DFT results

hydroxylated (0001) surface of α-quartz SiO₂ with 9.7 geminal silanol groups nm⁻², etch step (*O)2Si(OH)2 + HF(g) + HF(g) → (*O)2SiF(OH) + HF(g) + H2O(g) (HF replacing OH, with a second HF as the proton's relay), cell area 1.44 nm² by ωB97M-V//r²SCAN+rVV10 with a CCSD(T) cluster correction (remark: r2SCAN+rVV10 missed its lab check on barriers) → activation barrier (from the adsorbed state) 0.86 eV, transition-state energy (relative to the separated reactants) 0.07 eV, reverse barrier (from the adsorbed products) 1.20 eV, overall barrier (largest rise from any state to a later one, desorption included) 1.03 eV
H-terminated Si(100)-(2×1) with one H per dimer atom, reaction Si-H* + SiMe3(NMe2) → Si-SiMe3* + HNMe2 (ligand exchange on a hydrogen-ended surface), surface supercell of 1.18 nm² by ωB97M-V//r²SCAN+rVV10 (remark: not checked against measurements) → activation barrier (from the adsorbed state) 1.29 eV, transition-state energy (relative to the separated reactants) 0.78 eV, reverse barrier (from the adsorbed products) 1.01 eV, overall barrier (largest rise from any state to a later one, desorption included) 1.29 eV
otherwise clean Si(111)-(2×2) with adatoms, reaction Cl* + H* → HCl(g) (recombinative desorption) at an adatom and the nearest rest atom (Si-Cl and Ge-H), surface supercell of 1.54 nm² by rev-vdW-DF2//r²SCAN+rVV10 (remark: r2SCAN+rVV10 missed its lab check on barriers) → activation barrier 1.68 eV, reverse barrier (from the adsorbed products) 0.07 eV, overall barrier (largest rise from any state to a later one, desorption included) 1.92 eV